Simulation summary

Formula & Symmetry & System & Theory & Remark & Substitution energy [eV] \\
\hline
4H-SnS$_2$ & No. 186 & lead replacing tin (PbSn), 1-in-8 replacement & LDA & doubtful: it includes the strain energy of another functional's geometry & 1.30 \\
Mg3ZrCu4 & R-3m & Ti substituting for Zr, 1 in 4 & r²SCAN+SOC & doubtful: it includes the strain energy of another functional's geometry & 0.27 \\
PtSi3P2 & P1 & Ga substituting for Si (site 3 of 6), 1 in 24 & r2SCAN & - & 0.57 \\
Ta2CuS4 & P3m1 & N substituting for S (site 4 of 4), 1 in 16 & LDA & doubtful: it includes the strain energy of another functional's geometry & 1.01 \\
Sc$_4$CuC$_2$Sb & No. 187 & lead replacing antimony (PbSb), 1-in-4 replacement & PBEsol & doubtful: this method may have relaxed the cell to another structure than the given one & 0.52 \\
FeCoNiAl & No. 216 & iridium replacing cobalt (IrCo), 1-in-8 replacement & r2SCAN & doubtful & -0.30 \\
YCo$_2$Ge$_2$ & No. 67 & aluminum replacing cobalt (AlCo) (5-fold site), 1-in-12 replacement & PBEsol & - & 0.72 \\
Ta2PdS6 & C2/m & N substituting for S (site 2 of 3), 1 in 18 & MS0 & doubtful: it includes the strain energy of another functional's geometry & 1.99 \\